Simulation summary

S4Sc3 (No. 65) | DFT-PBEsol | heat of formation -2.03 eV per atom
NbS2 (No. 12) | rev-vdW-DF2 | heat of formation -1.11 eV per atom; vs experiment: NbS2 (phase not stated): formation enthalpy = -356 kJ/mol (298.15 K)